{"formula": "AgTaO3", "sg": "Pm-3m", "xc": "GGA-PBEsol", "me* [m₀]": 0.32}
{"formula": "SrAg2Al2", "sg": "P4/nmm", "xc": "HSEsol", "remark": "without LO-TO splitting", "highest Γ-point phonon frequency [1/cm]": 252}